tetragonal Cs₂MgH₄ in I4/mmm, tetragonal, +1.2% equibiaxial strain in (100) / DFT (PBEsol) / frequency of the lowest Γ-point optical mode (negative values denote imaginary frequencies) 61.30 1/cm / average ε_∞ 3.806 / direction-averaged n(0) 1.951
rhombohedral LaPtNiSn in R3m, rhombohedral / DFT-LDA / atomic volume 20.4 Å3/atom
orthorhombic HfV₂Al₂In₂ in Imm2, orthorhombic / r2SCAN meta-GGA / crystal density 7.715 g/cm^3 / mean NN distance 2.674 Å / lattice constant a 5.290 Å / b lattice parameter 6.801 Å / c 6.748 Å / mean separation ⟨d⟩ between indium and its 9 closest neighbors 2.795 Å
Mg2CdZn3O6 in P3m1, +1.6% biaxial strain in the (10-10) plane / DFT (PBEsol) (remark: doubtful) / average ε_∞ 4.901 / direction-averaged n(0) 2.214
ScCu4In in F-43m, +1.6% uniaxial strain along [001] / WC / near-Fermi-level density of states (DOS, window half-width ≈ 0.2 eV) 0.116 states/eV per atom
Cu3Ge in Pm-3m / r²SCAN+SOC / atomic volume 12.4 Å3/atom
A15 V3Si in Pm-3n / PBEsol+DMFT / largest paramagnetic-state d-shell local moment at long times 0.290 Bohr magnetons / instantaneous d-shell moment (maximum over sites) 1.873 Bohr magnetons / ratio of the quasiparticle effective mass to the band mass 1.302
tetragonal La₄SnSe₃ in I4/mmm, tetragonal, uniaxial strain ∥ [100]: +1.6%, transverse dimensions constant / r2SCAN meta-GGA / computed energy gap 0.00 eV
CaH4O2BrCl in Imm2 / MACE-MPA-0 (machine-learned potential) / E_form -1.62 eV atom⁻¹
monoclinic Mg₂SiGeO₆ in C2/m, monoclinic / DFT (PBEsol) / atomic volume 8.7 Å3/atom
AlN, -2.25% equibiaxial strain in (112̄0) / DFT (PBEsol) / strain energy 13.01 meV/atom / mean biaxial stress (tension positive) -8.658 GPa
monoclinic HfPtS₂Se₂ in C2/m, monoclinic / optB88-vdW (remark: doubtful: the gap is so narrow that the bands may be crossed or inverted) / computed minimum vertical band gap 0.485 eV
YAgS2 in P2/m / PET-OMAD-S (machine-learned potential) (remark: without LO-TO splitting) / ω_max(Γ) 310 1/cm
SrPbF6 in R-3m / r2SCAN meta-GGA / E_form -2.90 eV atom⁻¹
WNbMoAl in P4mm / optB88-vdW / near-Fermi-level density of states (DOS, window half-width ≈ 0.2 eV) 0.898 states/eV per atom
tetragonal HfRh₆Ga in P4/mmm, tetragonal / WC / near-Fermi-level density of states (DOS, window half-width ≈ 0.2 eV) 0.843 states/eV per atom